Calculated properties

[B2GP-PLYP-D3(BJ)//ωB97X-D3(BJ)] gas-phase dissociative electron attachment e⁻ + IrCp(C2Me2)(CO) → IrCp(C2Me2)⁻ + CO, C2Me2: 2-butyne (remark: not checked against measurements): 0 K thermochemical limit for the reaction = 1.33 eV
[PBE0-D3(BJ)//ωB97X-D3(BJ)] gas-phase DEA reaction HfF4 + e⁻ → HfF3 + F⁻ (remark: not checked against measurements): 0 K thermochemical limit for the reaction = 3.54 eV
[HSE06 on r2SCAN geometries] non-crystalline In–Ga–Zn oxide with [In]:[Ga]:[Zn] = 5:1:3, In atom (bonded to 5 O; 3.99 Å from the defect) at an O vacancy (charge 0; the missing O was bonded to 2 In, 1 Ga and 1 Zn; nearest metals In at 1.6 Å, In at 2.0 Å, Zn at 2.5 Å, Ga at 2.8 Å and Zn at 3.6 Å) (remark: such values missed their lab check, which had only other elements; a learned potential made the glass): ¹¹⁵In nuclear quadrupole coupling constant (C_Q) = -151 MHz
[ωB97M-V//r2SCAN+rVV10] otherwise H-covered Si(001)-2×1, reaction B2H6(g) → BH3* + BH3(g) (dissociative adsorption; one BH3 stays on the C atom) at the two atoms of one dimer (bare Si and bare C), 2.36 nm² cell (remark: not checked against measurements; other bonds change too): E(separated products) − E(separated reactants) = -0.76 eV
[HSE06] half-Heusler LiInSn (space group F-43m, cubic), structure optimized with r2SCAN (remark: its Fermi surface is small, so slight doping could change this greatly): mean Fermi velocity vF = 4.80 ×10⁵ m/s
[scalar-relativistic r2SCAN] H + Cs system (two neutral atoms in free space), putative electronic ground state: E_HOMO at R = 0.6 Å = -2.83 eV, E_HOMO at R = 0.7 Å = -2.68 eV, E_HOMO at R = 0.8 Å = -2.60 eV, E_HOMO at R = 0.9 Å = -2.64 eV, E_HOMO at R = 1 Å = -2.65 eV, E_HOMO at R = 1.1 Å = -2.58 eV
[HSE06] LaFe4P12 (space group Im-3), r2SCAN structure: resistivity–mean free path product, constant-λ approximation = 44.0 ×10⁻¹⁶ Ω m²
[r2SCAN+rVV10] HF precursor or reactant on an unpassivated α-Al2O3(0001) surface, coverage 0.73 per nm², reacted: split into F (on Al) and H (on O), 1 F-H bond opened: d_min(F_ads-Al_surf) = 1.66 angstrom, d_min(H_ads-O_surf) = 0.97 angstrom
[ωB97M-V//ωB97X-D3(BJ)] gaseous TaF4(NHtBu), name: (tert-butylamido)tetrafluorotantalum (remark: not checked against measurements; the ion is at best metastable): adiabatic ionization energy = 9.10 eV
[harmonic transition-state theory on RPBE//rev-vdW-DF2] NH3(ads) → NH2(ads) + H(ads) on Mo(110) at an O precoverage of 8.0 nm⁻², in-plane cell area 1.12 nm² (remark: any barrier to entering the layer is left out): log10(sr) at 300 °C, with sr the reactive sticking coefficient without blocking by the layer = -7.6
[rev-vdW-DF2] Al(CH2CHCH2)(CH3)* dissociation into Al(CH2CHCH2)* and CH3* on the Al/Rh-terminated RhAl(110) surface (remark: this method puts whole depositions too far uphill): surface reaction energy ΔE, each adsorbate in its own cell = 0.45 eV
[r²SCAN] coherent interface of Al(111) with Ti-terminated TiN(111), coincidence-site match of 1:1 surface cells, θ = 0°, TiN strain -5.6%, -5.6% (remark: this method missed its lab check; an idealized interface; the partner is strained, as a thick film wouldn't be): Wad = 4.18 J m⁻²